First-principles data

An O atom (bonded to 3 Ga; 2.86 Å from the defect) (the lower in shift of 2 such) at interstitial H (charge +1; as a hydroxyl; nearest metals Ga at 2.3 Å, Ga at 2.4 Å, Ga at 2.4 Å, Ga at 2.5 Å and Ga at 2.9 Å) in a-Ga2O3 was studied in DFT (r2SCAN) (remark: not checked against measurements; a learned potential made the glass; without the cell's charged background, about 0.2 eV higher per unit of positive charge; with the core hole its sign may differ), where its initial-state O 1s core-level binding energy shift relative to the O average in the defect-free film equals -0.05 eV and its O 1s binding energy shift in the initial-state approximation, relative to the same atom without the defect equals 0.09 eV.

Within DFT (r2SCAN), an O atom (bonded to 1 In and 2 Ga; 3.20 Å from the defect) at an O vacancy holding one H (charge -1; as H on metal; the missing O was bonded to 1 In and 2 Ga; nearest metals In at 1.5 Å, Ga at 2.1 Å, Ga at 2.1 Å, In at 3.2 Å and Ga at 3.4 Å) in amorphous In-Ga-O with In:Ga = 2:1 (remark: not checked against measurements; a learned potential made the glass; the structure isn't a minimum in HSE06; it may ionize in a larger cell; metals trap two of the electrons, and in HSE06 such forms are almost never as stable as charge +1; without the cell's charged background, about 0.2 eV higher per unit of positive charge; with the core hole its sign may differ) is found to have an initial-state O 1s core-level binding energy shift relative to the O average in the defect-free film of -0.36 eV and an O 1s binding energy shift in the initial-state approximation, relative to the same atom without the defect of 0.15 eV.

Within DFT (r2SCAN), an O atom (bonded to 1 In and 3 Zn; 3.86 Å from the defect) at interstitial H (charge +1; as a hydroxyl; nearest metals Zn at 2.4 Å, Zn at 2.5 Å, Zn at 2.5 Å, Zn at 2.7 Å and In at 3.2 Å) in amorphous multicomponent oxide with In, Ga and Zn cations in a mole ratio of 1:1:4 (remark: not checked against measurements; a learned potential made the glass; without the cell's charged background, about 0.2 eV higher per unit of positive charge; with the core hole its sign may differ) is found to have an initial-state O 1s core-level binding energy shift relative to the O average in the defect-free film of 0.43 eV and an O 1s binding energy shift in the initial-state approximation, relative to the same atom without the defect of 0.02 eV.

An O atom (bonded to 2 Ga and 2 Zn; 3.09 Å from the defect) at interstitial H (charge +1; as a hydroxyl; nearest metals In at 2.5 Å, In at 2.6 Å, In at 2.8 Å, In at 2.9 Å and Ga at 3.1 Å) in amorphous multicomponent oxide with In, Ga and Zn cations in a mole ratio of 2:3:1 was studied in DFT (r2SCAN) (remark: not checked against measurements; a learned potential made the glass; without the cell's charged background, about 0.2 eV higher per unit of positive charge; with the core hole its sign may differ), where its initial-state O 1s core-level binding energy shift relative to the O average in the defect-free film equals 0.62 eV and its O 1s binding energy shift in the initial-state approximation, relative to the same atom without the defect equals -0.02 eV.

Within DFT (r2SCAN), an O atom (bonded to 3 In and 1 Zn; 3.48 Å from the defect) at interstitial H (charge -1; as a hydroxyl; nearest metals Zn at 2.4 Å, Zn at 2.4 Å, Zn at 2.5 Å, In at 2.5 Å and In at 3.1 Å) in amorphous In-Zn-O with In:Zn = 5:1 (remark: not checked against measurements; a learned potential made the glass; metals trap two of the electrons, and in HSE06 such forms are almost never as stable as charge +1; includes a lasting rearrangement of the glass; without the cell's charged background, about 0.2 eV higher per unit of positive charge; with the core hole its sign may differ) is found to have an initial-state O 1s core-level binding energy shift relative to the O average in the defect-free film of 0.15 eV and an O 1s binding energy shift in the initial-state approximation, relative to the same atom without the defect of -0.16 eV.

An O atom (neighbours Ga at 1.92 Å (which has 4 O), Zn at 2.04 Å (4 O), Zn at 2.16 Å (5 O), In at 2.25 Å (5 O); 2.76 Å from the defect) at an O vacancy holding one H (charge +1; as H on metal; the missing O was bonded to 2 In and 2 Zn; nearest metals Zn at 1.8 Å, In at 2.2 Å, In at 2.2 Å, Zn at 2.9 Å and Zn at 3.5 Å) in amorphous multicomponent oxide with In, Ga and Zn cations in a mole ratio of 5:1:3 was studied in DFT (r2SCAN) (remark: not checked against measurements; a learned potential made the glass; without the cell's charged background, about 0.2 eV higher per unit of positive charge; with the core hole its sign may differ), where its initial-state O 1s core-level binding energy shift relative to the O average in the defect-free film equals 0.59 eV and its O 1s binding energy shift in the initial-state approximation, relative to the same atom without the defect equals 0.32 eV.

Interstitial H (charge -1; with two electrons trapped on metals) in amorphous Ga-Zn-O with Ga:Zn = 2:1 was studied in DFT (r2SCAN) (remark: not checked against measurements; a learned potential made the glass; without the cell's charged background, about 0.2 eV higher per unit of positive charge; with the core hole its sign may differ; some sites may ionize in a larger cell; some sites aren't minima in HSE06; most sites include a lasting rearrangement of the glass), where its O 1s core-level shift ΔE_B in the initial-state approximation, averaged over O within 4 Å of the defect excluding hydroxyl groups and referenced to those atoms without the defect (mean value for 34 sites) equals -0.07 eV, its initial-state O 1s BE shift (avg. over non-OH O within 4 Å of the defect vs. same atoms without it, min. of 34 sites) equals -0.37 eV and its initial-state chemical shift of the O 1s binding energy (average for O up to 4 Å from the defect, OH groups excluded, relative to their own defect-free values, upper end of the range over 34 sites) equals 0.18 eV.

An O atom (bonded to 2 In, 1 Ga and 1 Zn; 3.57 Å from the defect) at interstitial H (charge -1; as a hydroxyl; nearest metals Zn at 2.6 Å, In at 2.9 Å, In at 2.9 Å, Ga at 3.0 Å and In at 3.1 Å) in amorphous multicomponent oxide with In, Ga and Zn cations in a mole ratio of 3:1:1 was studied in DFT (r2SCAN) (remark: not checked against measurements; a learned potential made the glass; it may ionize in a larger cell; metals trap two of the electrons, and in HSE06 such forms are almost never as stable as charge +1; without the cell's charged background, about 0.2 eV higher per unit of positive charge; with the core hole its sign may differ), where its initial-state O 1s core-level binding energy shift relative to the O average in the defect-free film equals 0.05 eV and its O 1s binding energy shift in the initial-state approximation, relative to the same atom without the defect equals 0.00 eV.

Within DFT (r2SCAN), an O atom (bonded to 1 Ga and 3 Zn; 2.88 Å from the defect) at an O vacancy holding two H (charge +2; as one H on metal and a hydroxyl; the missing O was bonded to 3 In and 1 Zn; nearest metals In at 2.0 Å, Zn at 2.3 Å, In at 2.4 Å, In at 2.8 Å and Zn at 2.8 Å) in amorphous multicomponent oxide with In, Ga and Zn cations in a mole ratio of 2:1:3 (remark: not checked against measurements; a learned potential made the glass; without the cell's charged background, about 0.2 eV higher per unit of positive charge; with the core hole its sign may differ) is found to have an initial-state O 1s core-level binding energy shift relative to the O average in the defect-free film of 0.32 eV and an O 1s binding energy shift in the initial-state approximation, relative to the same atom without the defect of 0.04 eV.

Within DFT (r2SCAN), an O atom (neighbours Ga at 1.81 Å (which has 4 O), Zn at 1.89 Å (4 O), Zn at 1.95 Å (4 O); 2.65 Å from the defect) at interstitial H (charge -1; as H on metal; nearest metals Zn at 1.6 Å, Zn at 1.7 Å, Ga at 2.8 Å, Ga at 3.3 Å and Zn at 3.4 Å) in amorphous Ga-Zn-O with Ga:Zn = 1:1 (remark: not checked against measurements; a learned potential made the glass; usually not the lowest form at this charge; includes a lasting rearrangement of the glass; without the cell's charged background, about 0.2 eV higher per unit of positive charge; with the core hole its sign may differ) is found to have an initial-state O 1s core-level binding energy shift relative to the O average in the defect-free film of -0.41 eV and an O 1s binding energy shift in the initial-state approximation, relative to the same atom without the defect of -1.01 eV.

Within DFT (r2SCAN), an O atom (bonded to 3 Ga; 3.08 Å from the defect) at an O vacancy holding one H (charge +1; as H on metal; the missing O was bonded to 3 In and 1 Ga; nearest metals In at 2.1 Å, In at 2.1 Å, Ga at 2.4 Å, In at 2.6 Å and In at 3.6 Å) in amorphous In-Ga-O with In:Ga = 3:1 (remark: not checked against measurements; a learned potential made the glass; without the cell's charged background, about 0.2 eV higher per unit of positive charge; with the core hole its sign may differ) is found to have an initial-state O 1s core-level binding energy shift relative to the O average in the defect-free film of -0.23 eV and an O 1s binding energy shift in the initial-state approximation, relative to the same atom without the defect of 0.02 eV.

Within DFT (r2SCAN), an O atom (bonded to 1 In and 2 Ga; to 3 Ga without the defect; 1.50 Å from the defect) at an O vacancy (charge +2; the missing O was bonded to 1 In and 2 Ga; nearest metals Ga at 1.7 Å, Ga at 1.8 Å, In at 2.1 Å, Ga at 2.9 Å and Ga at 3.2 Å) in amorphous In-Ga-O with In:Ga = 1:1 (remark: not checked against measurements; a learned potential made the glass; includes a lasting rearrangement of the glass; without the cell's charged background, about 0.2 eV higher per unit of positive charge; with the core hole its sign may differ) is found to have an initial-state O 1s core-level binding energy shift relative to the O average in the defect-free film of 0.15 eV and an O 1s binding energy shift in the initial-state approximation, relative to the same atom without the defect of -0.22 eV.

An O atom (bonded to 4 Zn; 2.91 Å from the defect) at interstitial H (charge +1; as a hydroxyl; nearest metals Zn at 2.5 Å, Zn at 2.6 Å, Zn at 2.6 Å, Zn at 2.7 Å and Zn at 2.9 Å) in amorphous In-Zn-O with In:Zn = 1:2 was studied in DFT (r2SCAN) (remark: not checked against measurements; a learned potential made the glass; without the cell's charged background, about 0.2 eV higher per unit of positive charge; with the core hole its sign may differ), where its initial-state O 1s core-level binding energy shift relative to the O average in the defect-free film equals -0.18 eV and its O 1s binding energy shift in the initial-state approximation, relative to the same atom without the defect equals 0.00 eV.

An O atom (bonded to 1 In and 2 Ga; 2.32 Å from the defect) at interstitial H (charge -1; as a hydroxyl; nearest metals Ga at 2.4 Å, Ga at 2.6 Å, In at 2.6 Å, Ga at 2.7 Å and In at 3.0 Å) in amorphous In-Ga-O with In:Ga = 1:2 was studied in DFT (r2SCAN) (remark: not checked against measurements; a learned potential made the glass; metals trap two of the electrons, and in HSE06 such forms are almost never as stable as charge +1; without the cell's charged background, about 0.2 eV higher per unit of positive charge; with the core hole its sign may differ), where its initial-state O 1s core-level binding energy shift relative to the O average in the defect-free film equals -0.24 eV and its O 1s binding energy shift in the initial-state approximation, relative to the same atom without the defect equals -0.19 eV.

Within DFT (r2SCAN), an O atom (bonded to 3 In and 1 Zn; 3.55 Å from the defect) at an O vacancy (charge 0; the missing O was bonded to 1 In and 3 Zn; nearest metals Zn at 1.7 Å, In at 1.8 Å, Zn at 2.1 Å, Zn at 2.2 Å and Zn at 3.2 Å) in amorphous In-Zn oxide (In:Zn = 1:5) (remark: not checked against measurements; a learned potential made the glass; includes a lasting rearrangement of the glass; with the core hole its sign may differ) is found to have an initial-state O 1s core-level binding energy shift relative to the O average in the defect-free film of 0.23 eV and an O 1s binding energy shift in the initial-state approximation, relative to the same atom without the defect of 0.12 eV.

An O atom (bonded to 4 Zn; to 3 Zn without the defect; 2.83 Å from the defect) at two interstitial H from a split H2 (charge 0; as one H on metal and a hydroxyl; the metals nearest to either H are Zn at 1.6 Å, Zn at 2.3 Å, Zn at 2.4 Å, Zn at 2.4 Å and Zn at 2.6 Å) in amorphous In-Zn-O with In:Zn = 1:3 was studied in DFT (r2SCAN) (remark: not checked against measurements; a learned potential made the glass; with the core hole its sign may differ), where its initial-state O 1s core-level binding energy shift relative to the O average in the defect-free film equals -0.30 eV and its O 1s binding energy shift in the initial-state approximation, relative to the same atom without the defect equals -0.05 eV.

Within DFT (r2SCAN), an O atom (bonded to 3 Ga; 2.84 Å from the defect) (the higher in shift of 2 such) at an O vacancy with two H 3.9 and 4.1 Å away (charge 0; as two H on metals; the missing O was bonded to 3 Ga; the metals nearest to the vacant site are Ga at 2.1 Å, Ga at 2.1 Å, Ga at 2.8 Å, Ga at 2.9 Å and Ga at 2.9 Å) in amorphous In-Ga-O with In:Ga = 1:5 (remark: not checked against measurements; a learned potential made the glass; includes a lasting rearrangement of the glass; with the core hole its sign may differ) is found to have an initial-state O 1s core-level binding energy shift relative to the O average in the defect-free film of 0.63 eV and an O 1s binding energy shift in the initial-state approximation, relative to the same atom without the defect of 0.35 eV.

Within DFT (r2SCAN), an O atom (bonded to 1 In, 1 Ga and 2 Zn; 3.74 Å from the defect) at an O vacancy (charge +2; the missing O was bonded to 2 In and 2 Zn; nearest metals Zn at 1.8 Å, In at 2.3 Å, In at 2.3 Å, Zn at 2.8 Å and Ga at 3.3 Å) in amorphous multicomponent oxide with In, Ga and Zn cations in a mole ratio of 1:1:2 (remark: not checked against measurements; a learned potential made the glass; without the cell's charged background, about 0.2 eV higher per unit of positive charge; with the core hole its sign may differ) is found to have an initial-state O 1s core-level binding energy shift relative to the O average in the defect-free film of 0.20 eV and an O 1s binding energy shift in the initial-state approximation, relative to the same atom without the defect of -0.03 eV.

Within DFT (r2SCAN), an O atom (bonded to 2 Ga and 1 Zn; 2.87 Å from the defect) at an O vacancy (charge 0; the missing O was bonded to 1 Ga and 2 Zn; nearest metals Zn at 1.5 Å, Ga at 1.7 Å, Zn at 1.9 Å, Ga at 3.2 Å and In at 3.6 Å) in amorphous multicomponent oxide with In, Ga and Zn cations in a mole ratio of 1:4:1 (remark: not checked against measurements; a learned potential made the glass; includes a lasting rearrangement of the glass; with the core hole its sign may differ) is found to have an initial-state O 1s core-level binding energy shift relative to the O average in the defect-free film of 0.46 eV and an O 1s binding energy shift in the initial-state approximation, relative to the same atom without the defect of 0.61 eV.

An O atom (bonded to 1 In and 2 Ga; 3.02 Å from the defect) at an O vacancy holding two H (charge +2; as one H on metal and a hydroxyl; the missing O was bonded to 2 Ga and 1 Zn; nearest metals Ga at 1.7 Å, Zn at 2.1 Å, Ga at 2.9 Å, Ga at 3.1 Å and Zn at 3.3 Å) in amorphous multicomponent oxide with In, Ga and Zn cations in a mole ratio of 1:2:1 was studied in DFT (r2SCAN) (remark: not checked against measurements; a learned potential made the glass; includes a lasting rearrangement of the glass; without the cell's charged background, about 0.2 eV higher per unit of positive charge; with the core hole its sign may differ), where its initial-state O 1s core-level binding energy shift relative to the O average in the defect-free film equals 0.63 eV and its O 1s binding energy shift in the initial-state approximation, relative to the same atom without the defect equals 0.47 eV.

An O atom (bonded to 4 Zn; 2.98 Å from the defect) at an O vacancy with one H 4.4 Å away (charge -1; as H on metal; the missing O was bonded to 2 In and 2 Zn; the metals nearest to the vacant site are In at 1.8 Å, In at 2.0 Å, Zn at 2.2 Å, Zn at 3.2 Å and In at 3.5 Å) in amorphous In-Zn-O with In:Zn = 2:1 was studied in DFT (r2SCAN) (remark: not checked against measurements; a learned potential made the glass; the structure isn't a minimum in HSE06; it may ionize in a larger cell; metals trap two of the electrons, and in HSE06 such forms are almost never as stable as charge +1; without the cell's charged background, about 0.2 eV higher per unit of positive charge; with the core hole its sign may differ), where its initial-state O 1s core-level binding energy shift relative to the O average in the defect-free film equals 0.33 eV and its O 1s binding energy shift in the initial-state approximation, relative to the same atom without the defect equals 0.38 eV.

An O atom (bonded to 3 Ga and 1 Zn; 3.04 Å from the defect) at an O vacancy with one H 3.5 Å away (charge -1; as H on metal; the missing O was bonded to 1 In and 3 Zn; the metals nearest to the vacant site are In at 1.6 Å, In at 1.8 Å, Zn at 2.0 Å, Zn at 3.6 Å and In at 3.9 Å) in a-InGaZnO4 (cooling rate 270 K/ps) was studied in DFT (r2SCAN) (remark: not checked against measurements; a learned potential made the glass; metals trap two of the electrons, and in HSE06 such forms are almost never as stable as charge +1; includes a lasting rearrangement of the glass; without the cell's charged background, about 0.2 eV higher per unit of positive charge; with the core hole its sign may differ), where its initial-state O 1s core-level binding energy shift relative to the O average in the defect-free film equals 0.83 eV and its O 1s binding energy shift in the initial-state approximation, relative to the same atom without the defect equals -0.07 eV.

An O atom (bonded to 2 In and 2 Zn; 3.59 Å from the defect) at interstitial H (charge +1; as a hydroxyl; nearest metals Zn at 2.4 Å, Ga at 2.6 Å, Zn at 2.6 Å, Zn at 2.7 Å and In at 2.8 Å) in amorphous multicomponent oxide with In, Ga and Zn cations in a mole ratio of 5:1:6 was studied in DFT (r2SCAN) (remark: not checked against measurements; a learned potential made the glass; without the cell's charged background, about 0.2 eV higher per unit of positive charge; with the core hole its sign may differ), where its initial-state O 1s core-level binding energy shift relative to the O average in the defect-free film equals -0.13 eV and its O 1s binding energy shift in the initial-state approximation, relative to the same atom without the defect equals 0.00 eV.

An O atom (bonded to 2 In and 2 Ga; 2.71 Å from the defect) at an O vacancy holding two H (charge 0; as two H on metals; the missing O was bonded to 2 In, 1 Ga and 1 Zn; nearest metals Zn at 1.7 Å, Ga at 2.0 Å, In at 2.8 Å, In at 2.8 Å and In at 3.2 Å) in amorphous multicomponent oxide with In, Ga and Zn cations in a mole ratio of 3:2:1 was studied in DFT (r2SCAN) (remark: not checked against measurements; a learned potential made the glass; includes a lasting rearrangement of the glass; with the core hole its sign may differ), where its initial-state O 1s core-level binding energy shift relative to the O average in the defect-free film equals 0.23 eV and its O 1s binding energy shift in the initial-state approximation, relative to the same atom without the defect equals -0.13 eV.

An O atom (bonded to 1 Ga and 3 Zn; to 1 Ga and 2 Zn without the defect; 3.72 Å from the defect) at interstitial H (charge -1; as a hydroxyl; nearest metals Zn at 2.4 Å, Zn at 2.5 Å, Zn at 2.6 Å, Zn at 2.6 Å and Zn at 2.8 Å) in amorphous Ga-Zn-O with Ga:Zn = 1:5 was studied in DFT (r2SCAN) (remark: not checked against measurements; a learned potential made the glass; it may ionize in a larger cell; metals trap two of the electrons, and in HSE06 such forms are almost never as stable as charge +1; includes a lasting rearrangement of the glass; without the cell's charged background, about 0.2 eV higher per unit of positive charge; with the core hole its sign may differ), where its initial-state O 1s core-level binding energy shift relative to the O average in the defect-free film equals 0.34 eV and its O 1s binding energy shift in the initial-state approximation, relative to the same atom without the defect equals 0.73 eV.

An O atom (bonded to 3 Ga; 2.00 Å from the defect) at an O vacancy (charge +2; the missing O was bonded to 3 Ga; nearest metals Ga at 1.7 Å, Ga at 2.4 Å, Ga at 2.7 Å, Ga at 2.9 Å and Ga at 3.2 Å) in amorphous Ga-Zn oxide (Ga:Zn = 5:1) was studied in DFT (r2SCAN) (remark: not checked against measurements; a learned potential made the glass; without the cell's charged background, about 0.2 eV higher per unit of positive charge; with the core hole its sign may differ), where its initial-state O 1s core-level binding energy shift relative to the O average in the defect-free film equals 0.43 eV and its O 1s binding energy shift in the initial-state approximation, relative to the same atom without the defect equals 0.47 eV.

An O atom (bonded to 1 In and 3 Zn; 3.83 Å from the defect) at interstitial H (charge +1; as a hydroxyl; nearest metals Zn at 2.3 Å, Zn at 2.4 Å, Ga at 2.5 Å, Zn at 2.6 Å and Ga at 2.7 Å) in amorphous multicomponent oxide with In, Ga and Zn cations in a mole ratio of 1:3:6 was studied in DFT (r2SCAN) (remark: not checked against measurements; a learned potential made the glass; without the cell's charged background, about 0.2 eV higher per unit of positive charge; with the core hole its sign may differ), where its initial-state O 1s core-level binding energy shift relative to the O average in the defect-free film equals 0.28 eV and its O 1s binding energy shift in the initial-state approximation, relative to the same atom without the defect equals 0.13 eV.

Within DFT (r2SCAN), an O atom (bonded to 1 Ga and 3 Zn; 2.51 Å from the defect) at interstitial H (charge +1; as a hydroxyl; nearest metals Zn at 2.5 Å, Zn at 2.5 Å, Zn at 2.5 Å, Zn at 2.8 Å and Zn at 2.8 Å) in amorphous Ga-Zn-O with Ga:Zn = 1:2 (remark: not checked against measurements; a learned potential made the glass; without the cell's charged background, about 0.2 eV higher per unit of positive charge; with the core hole its sign may differ) is found to have an initial-state O 1s core-level binding energy shift relative to the O average in the defect-free film of 0.33 eV and an O 1s binding energy shift in the initial-state approximation, relative to the same atom without the defect of 0.07 eV.

An O atom (bonded to 4 In; 3.39 Å from the defect) at an O vacancy (charge +2; the missing O was bonded to 4 In; nearest metals In at 2.0 Å, In at 2.6 Å, In at 2.6 Å, In at 2.7 Å and In at 3.6 Å) in amorphous In-Ga-Zn oxide (In:Ga:Zn = 4:1:1) was studied in DFT (r2SCAN) (remark: not checked against measurements; a learned potential made the glass; includes a lasting rearrangement of the glass; without the cell's charged background, about 0.2 eV higher per unit of positive charge; with the core hole its sign may differ), where its initial-state O 1s core-level binding energy shift relative to the O average in the defect-free film equals 0.23 eV and its O 1s binding energy shift in the initial-state approximation, relative to the same atom without the defect equals -0.08 eV.

An O atom (bonded to 2 In and 1 Ga; 3.31 Å from the defect) at an O vacancy holding one H (charge -1; as H on metal; the missing O was bonded to 4 In; nearest metals In at 2.0 Å, In at 2.0 Å, In at 2.5 Å, In at 2.5 Å and Zn at 3.4 Å) in amorphous In-Ga-Zn oxide (In:Ga:Zn = 10:1:1) was studied in DFT (r2SCAN) (remark: not checked against measurements; a learned potential made the glass; it may ionize in a larger cell; metals trap two of the electrons, and in HSE06 such forms are almost never as stable as charge +1; without the cell's charged background, about 0.2 eV higher per unit of positive charge; with the core hole its sign may differ), where its initial-state O 1s core-level binding energy shift relative to the O average in the defect-free film equals 0.23 eV and its O 1s binding energy shift in the initial-state approximation, relative to the same atom without the defect equals 0.12 eV.

Within DFT (r2SCAN), an O atom (bonded to 2 Ga and 1 Zn; 2.12 Å from the defect) at an O vacancy holding two H (charge +2; as one H on metal and a hydroxyl; the missing O was bonded to 2 In and 1 Zn; nearest metals In at 1.8 Å, Zn at 2.5 Å, Zn at 2.7 Å, In at 2.8 Å and Zn at 3.2 Å) in amorphous multicomponent oxide with In, Ga and Zn cations in a mole ratio of 2:1:2 (remark: not checked against measurements; a learned potential made the glass; the structure isn't a minimum in HSE06; includes a lasting rearrangement of the glass; without the cell's charged background, about 0.2 eV higher per unit of positive charge; with the core hole its sign may differ) is found to have an initial-state O 1s core-level binding energy shift relative to the O average in the defect-free film of 0.43 eV and an O 1s binding energy shift in the initial-state approximation, relative to the same atom without the defect of 0.15 eV.

Within DFT (r2SCAN), an O atom (bonded to 3 In and 1 Zn; 3.59 Å from the defect) at an O vacancy (charge 0; the missing O was bonded to 3 In and 1 Zn; nearest metals Zn at 1.6 Å, In at 2.0 Å, In at 2.0 Å, In at 2.9 Å and In at 3.1 Å) in amorphous In-Zn-O with In:Zn = 1:1 (remark: not checked against measurements; a learned potential made the glass; with the core hole its sign may differ) is found to have an initial-state O 1s core-level binding energy shift relative to the O average in the defect-free film of 0.06 eV and an O 1s binding energy shift in the initial-state approximation, relative to the same atom without the defect of -0.15 eV.